Computed values

bromellite (BeO), point defect Ag(i)
functional: r2SCAN with HSE06 band edges
remark: a lower state may be missing; the guest may have taken a host atom's site; the carriers may be the host's own
zero phonon line (hole capture at charge 0): 6.54 eV
relaxation energy (hole capture at charge 0): 1.20 eV
emission width at 300 K (hole capture at charge 0): 0.83 eV

ordered Mg0.5Zn0.5O (space group Pmc21, no. 26), point defect Nb(Mg), ordered alloy
functional: HSE06 hybrid DFT
remark: a less sure level
zero phonon line (hole capture at charge +2): 2.48 eV
relaxation energy (hole capture at charge +2): 1.30 eV
mean phonon energy (hole capture at charge +2): 74 meV
lower bound on the Huang Rhys factor (hole capture at charge +2): 17.7
classical barrier to nonradiative capture (hole capture at charge +2): 0.27 eV
emission peak if radiative (hole capture at charge +2): 1.18 eV

ordered Mg0.5Zn0.5Se (space group P-4m2, no. 115), point defect Ag(Zn), ordered alloy
functional: DD-RSH-CAM
remark: a lower state may be missing; this method missed its lab check on levels
zero phonon line (electron capture at charge 0): 2.77 eV
relaxation energy (electron capture at charge 0): 0.26 eV
mean phonon energy (electron capture at charge 0): 31 meV
lower bound on the Huang Rhys factor (electron capture at charge 0): 8.5
classical barrier to nonradiative capture (electron capture at charge 0): 5.95 eV
emission peak if radiative (electron capture at charge 0): 2.51 eV

zircon (ZrSiO4), point defect Re(Zr)
functional: HSE06 hybrid DFT
zero phonon line (electron capture at charge +1): 3.40 eV
relaxation energy (electron capture at charge +1): 1.89 eV
mean phonon energy (electron capture at charge +1): 69 meV
lower bound on the Huang Rhys factor (electron capture at charge +1): 27.5
classical barrier to nonradiative capture (electron capture at charge +1): 0.30 eV
emission peak if radiative (electron capture at charge +1): 1.51 eV

ordered AlSb0.125As0.875 (space group F-43m, no. 216), point defect Ti(i), ordered alloy
functional: r2SCAN with HSE06 band edges
remark: a lower state may be missing
zero phonon line (electron capture at charge +2): 1.09 eV
relaxation energy (electron capture at charge +2): 0.11 eV
emission width at 300 K (electron capture at charge +2): 0.18 eV

rhombohedral BaTiO3, point defect Ta(Ba)
functional: DD-RSH-CAM
zero phonon line (hole capture at charge +2): 3.62 eV
relaxation energy (hole capture at charge +2): 0.98 eV
mean phonon energy (hole capture at charge +2): 87 meV
lower bound on the Huang Rhys factor (hole capture at charge +2): 11.3
classical barrier to nonradiative capture (hole capture at charge +2): 1.77 eV
emission peak if radiative (hole capture at charge +2): 2.64 eV

ordered Ga0.25Al0.75P (space group P-43m, no. 215), point defect C(Ga), ordered alloy
functional: r2SCAN with HSE06 band edges
remark: a charge may not be stable; this method missed its lab check on levels
zero phonon line (hole capture at charge 0): 1.62 eV
relaxation energy (hole capture at charge 0): 0.14 eV
mean phonon energy (hole capture at charge 0): 46 meV
lower bound on the Huang Rhys factor (hole capture at charge 0): 3.1
classical barrier to nonradiative capture (hole capture at charge 0): 3.86 eV
emission width at 300 K (hole capture at charge 0): 0.23 eV

m-ZrO2, point defect Mo(Zr)
functional: DD-RSH-CAM
zero phonon line (electron capture at charge +1): 3.23 eV
relaxation energy (electron capture at charge +1): 1.16 eV
mean phonon energy (electron capture at charge +1): 82 meV
lower bound on the Huang Rhys factor (electron capture at charge +1): 14.2
classical barrier to nonradiative capture (electron capture at charge +1): 0.92 eV
emission peak if radiative (electron capture at charge +1): 2.07 eV

stibnite Sb2S3 (space group Pnma, no. 62), vanadium-for-antimony substitution, Wyckoff 4c, CN = 5 (S), d_avg = 2.70 Å
functional: DD-RSH-CAM
remark: this method missed its lab check on levels
zero phonon line (electron capture at charge 0): 1.08 eV
relaxation energy (electron capture at charge 0): 0.44 eV
mean phonon energy (electron capture at charge 0): 30 meV
lower bound on the Huang Rhys factor (electron capture at charge 0): 14.9
classical barrier to nonradiative capture (electron capture at charge 0): 0.23 eV
emission peak if radiative (electron capture at charge 0): 0.64 eV

CuAu-I Ga0.5Al0.5As, point defect Nb(Ga), ordered alloy
functional: r2SCAN with HSE06 band edges
zero phonon line (electron capture at charge +1): 1.28 eV
relaxation energy (electron capture at charge +1): 0.12 eV
mean phonon energy (electron capture at charge +1): 35 meV
lower bound on the Huang Rhys factor (electron capture at charge +1): 3.6
classical barrier to nonradiative capture (electron capture at charge +1): 2.70 eV
emission width at 300 K (electron capture at charge +1): 0.20 eV

luzonite Ga0.75Al0.25As (space group P-43m, no. 215), point defect Ca(Al), ordered alloy
functional: HSE06 hybrid DFT
remark: not converged with the cell's size; not checked against measurements
zero phonon line (electron capture at charge 0): 1.47 eV
relaxation energy (electron capture at charge 0): 0.22 eV
mean phonon energy (electron capture at charge 0): 19 meV
lower bound on the Huang Rhys factor (electron capture at charge 0): 11.7
classical barrier to nonradiative capture (electron capture at charge 0): 1.78 eV
emission peak if radiative (electron capture at charge 0): 1.25 eV

cubic SrTiO3 (space group Pm-3m, no. 221), point defect Cr(i)
functional: r2SCAN with HSE06 band edges
remark: a lower state may be missing
zero phonon line (electron capture at charge +4): 1.72 eV
relaxation energy (electron capture at charge +4): 1.12 eV
mean phonon energy (electron capture at charge +4): 74 meV
lower bound on the Huang Rhys factor (electron capture at charge +4): 15.1
classical barrier to nonradiative capture (electron capture at charge +4): 0.08 eV